BaIrO3 [C2/c, monoclinic] was studied in r²SCAN, with independent particles, where its film extinction coefficient at 193 nm equals 1.13, its optical constant n of the film at a wavelength of 193 nm equals 2.27 and its film thickness required to reach an optical density of 3 at 193 nm equals 92 nm.
ThPt15In2Sn2 [P2/m, monoclinic] was studied in r²SCAN, with independent particles, where its film extinction coefficient at 193 nm equals 2.07, its optical constant n of the film at a wavelength of 193 nm equals 2.02 and its film thickness required to reach an optical density of 3 at 193 nm equals 51 nm.
NbNiB [Pnma, orthorhombic] was studied in r²SCAN, with independent particles, where its film extinction coefficient at 193 nm equals 2.51, its optical constant n of the film at a wavelength of 193 nm equals 1.80 and its film thickness required to reach an optical density of 3 at 193 nm equals 42 nm.
LiZn5Sn5VN12 [Pc, monoclinic] was studied in r²SCAN with the gap of HSE06, with independent particles, where its film extinction coefficient at 193 nm equals 1.31 and its optical constant n of the film at a wavelength of 193 nm equals 2.35.